First-principles data

PET-MAD-S 1.6 (machine-learned potential) gives Ba2HfZrS6 (P-3m1) a lowest Γ-point phonon frequency excluding acoustic modes (imaginary reported as negative) of -49.38 1/cm.
GGA-PBEsol predicts that Cu$_{2}$Fe$_{2}$PAs (P4mm, tetragonal) has a density of electronic states g(E) within roughly 0.2 eV on either side of the Fermi level of 0.725 states/eV per atom, a spin polarization around the Fermi energy of 5.52 % and a largest local magnetic moment (spin contribution) of 1.005 μB.
r²SCAN gives InAlO$_{3}$ (P6$_{3}$/mmc, hexagonal) a direction-averaged hole mass m$_{h}$ (harmonic mean) of 1.469 m₀.
HSEsol predicts that Sr$_{2}$ZrSnO$_{6}$ (Fm$\bar{3}$m, cubic) has a calculated band-gap energy of 5.73 eV.